Computed values

Task: estimate the GGA-PBEsol result for Mn at the coincidence interface of Cu(111) with Ta-terminated trigonal Ta2N(0001) (one solute atom per 0.72 nm², matched at 13:9 surface cells, rotated by 13.9°, Ta2N strained by -1.2% and -1.2%) (remark: the same calculation in r2SCAN missed its lab check; an idealized interface, with no sites tried inside the Ta2N; the conductor would break within itself first).
Answer: free-surface minus interface segregation energy per solute atom (Rice-Wang, negative = embrittling), with the solute on the Ta2N fracture surface 0.45 eV

Task: estimate the rev-vdW-DF2 result for SiH2N(CH3)2* → SiHN(CH3)2* + H* on the Si-terminated NbSi2(10-12) surface.
Answer: Si-H separation at the saddle point for the dissociating bond 2.19 angstrom, transition-state imaginary-mode wavenumber with immobile slab atoms, sign dropped 706 cm^-1, q_ads(TS), net Bader charge -0.75 e and zero-point energy correction to the forward activation energy -0.10 eV

Q: What does DFT-LDA give for calcium-doped ZrO2 in the polar Pca2_1 phase, Ca on 3.12% of cation sites with compensating V_O on 1.56% of O sites ((001) film at -3% biaxial strain, one quasi-random Zr31CaO63 cell, single domain, axis 1 the long one and 3 along the polarization as counted from fluorite) (remark: not checked against measurements)?
A: The C11 is 445 GPa, the C22 is 373 GPa, the C33 is 424 GPa, the C23 is 161 GPa, the C13 is 163 GPa and the C12 is 235 GPa.

Task: estimate the r²SCAN result for fcc silver bicrystal with a Σ3 (111) symmetric tilt boundary, common axis [1-10].
Answer: minimum Ag-Ag distance 2.90 angstrom

Task: estimate the transition-state theory on r2SCAN+rVV10 result for RuO4 adsorbed on a full inhibitor layer of hexanethiol (bound by HexSH → C6H13S* + ½ H2; 6.1 per nm²) on bare Cu(111) (1.48 nm² cell, gas at 10 Pa) (remark: not checked against measurements; the adsorbed precursor has a lower state, perhaps behind a barrier; with estimated vibrations).
Answer: log10 of the equilibrium site occupancy (fraction of sites) by the intact molecule at 250 °C, neglecting reactions -4.5

Q: What does HSE06 on r2SCAN geometries give for an O atom (bonded to 2 In, 1 Ga and 1 Zn; 3.96 Å from the defect) at interstitial H (charge +1; as a hydroxyl; nearest metals Ga at 2.3 Å, Zn at 2.6 Å, Ga at 2.9 Å, In at 3.1 Å and Ga at 3.2 Å) in amorphous phase of In-Ga-Zn-O with 2:2:1 cation stoichiometry (remark: such values missed their lab check; a learned potential made the glass; includes a lasting rearrangement of the glass)?
A: The ¹⁷O quadrupole coupling C_Q (eQV_zz/h) is 2.72 MHz.

Task: estimate the r2SCAN+rVV10 result for Mo_6 supported on β-Si3N4 (10-10) with 4.5 NH2 per nm² and 4.5 NH per nm² (lowest form found, unreacted with the surface) (remark: this method missed its lab check; may include a change of the surface itself; rests on an intact structure that is metastable against reacting with the surface).
Answer: island binding energy per atom with respect to well-separated adatoms (> 0 if bound) 2.63 eV, detachment energy of one atom to an isolated adatom 3.87 eV, energy to split into supported clusters of 4 and 2 atoms 4.51 eV and energy to split into supported clusters of 3 and 3 atoms 5.72 eV

Task: estimate the rev-vdW-DF2 result for the PH/Rh(111) adsorption system.
Answer: minimum adsorbate–surface P–Rh distance 2.23 angstrom and P-H bond length of the adsorbed species 1.43 angstrom

Task: estimate the r2SCAN with HSE06 band edges result for a tungsten-on-dysprosium substitution in cubic dysprosium oxide (on the 8a site with 6 O neighbours at a mean 2.28 Å) (remark: spin-orbit coupling matters here, and is left out; less sure for a partly filled d or f shell; the host's gap may be too narrow).
Answer: ε(3+/2+) − E_v 2.74 eV, E_c − ε(3+/2+) 2.71 eV, ε(2+/1+) − E_v 3.53 eV, E_c − ε(2+/1+) 1.92 eV, ε(1+/0) − E_v 4.02 eV and E_c − ε(1+/0) 1.43 eV

Task: estimate the r2SCAN+rVV10 result for bare Mo(100) following chlorine adsorption, 15.2 × 10¹⁴ cm⁻² Cl added (0.79 nm² cell) (remark: a rebuilt layer, which a real surface needn't reach; r2SCAN+rVV10's magnetism here may be an artefact; this method missed its lab check on level shifts).
Answer: work function (WF) 5.69 eV and ΔΦ relative to the unmodified surface 1.54 eV

Q: What does HSE give for a sodium-on-hafnium substitution in m-hafnium oxide (net spin 1 μB at charge 0 and 0 μB at charge -1, in a metastable form at charge -1) (remark: the carrier changes its orbital on the way; one vibration describes it poorly; such barriers missed their lab check, and real ones can be far lower)?
A: The height of the crossing point above the initial-state minimum in the configuration coordinate diagram, electron capture at q = 0 is 2.31 eV and the nonradiative electron capture barrier in the Marcus approximation, charge state 0 before capture is 1.04 eV.

Q: What does rev-vdW-DF2 give for B2 ZrZn?
A: The minimum Zn-Zn distance is 3.320 angstrom, the minimum Zn-Zr distance is 2.875 angstrom and the minimum Zr-Zr distance is 3.320 angstrom.

Task: estimate the DD-PBE0 result for one added water molecule (whole or as two hydroxyls) in amorphous In-Ga oxide (In:Ga = 3:1) (at a site beside a void where it rests at charge 0 as two hydroxyls, with O bonded to Ga at 1.85 Å, In at 2.14 Å, and O bonded to In at 2.13 Å, In at 2.63 Å) (remark: a learned potential made the glass; not checked against measurements, and a related check on crystals missed; one site in one model).
Answer: dissociation energy ΔE_diss (intact molecule → two hydroxyls) -0.10 eV

Task: estimate the harmonic transition-state theory on rev-vdW-DF2 result for cyclo[CH(SiI2)CHCHCHCH]* → cyclo[CH(SiI)CHCHCHCH]* + I* on Co/Si-terminated CoSi(100) (remark: this method missed its lab check on barriers; a bond is so stretched that an adsorbate may be little more than its pieces).
Answer: log10(k_f/s⁻¹) at 200 °C 8.1, log10(k_f/s⁻¹) at 300 °C 8.8 and log10(k_f/s⁻¹) at 400 °C 9.3

Task: estimate the HSE06-D3(BJ)//r2SCAN+rVV10 result for the etch step Cl(g) → Cl (on its neighbour Si), with the surface's Ge-Si (the named bond) parted (the first reaction of Cl• near the Ge-Si dimer bond of (*Si)2(*SiCl)GeCl; Ge in place of the reacting Si atom) on (2×1) Si(100) with Cl on every dimer atom, one each (1.18 nm² cell) (remark: this method missed its lab check on barriers; another bond may react more easily; its electronic state is in doubt; semilocal DFT tends to lower or remove radicals' barriers; the etchant has already bound at the start; the path was followed in a higher electronic state; the saddle may be that of another motion; without the halogen atom's spin-orbit coupling).
Answer: relative energy of the transition state, with the separated reactants as zero -0.72 eV

Q: What does r²SCAN give for an In atom (bonded to 5 O at 2.13 to 2.22 Å) in amorphous In-Zn-O with In:Zn = 1:1 (defect-free, quenched sample 4) (remark: such values missed their lab check, which had only other elements; a learned potential made the glass)?
A: The ¹¹⁵In quadrupolar coupling constant C_Q is 244 MHz and the EFG tensor asymmetry is 0.62.